Crystal; Case; Theory; Center-to-ligand d_min(Nb–F) [Å]; Maximum centre-to-ligand Nb–F distance [Å]; Interatomic distance d(Nb-S) [Å]; Minimum F-Nb-F angle [deg]; Widest F–Nb–F angle [deg]; θ_min(F–Nb–S) [deg]
gaseous NbF5(SMe2); name: (dimethyl sulfide)pentafluoroniobium; ωB97X-D3(BJ); 1.844; 1.885; 2.690; 88; 164; 80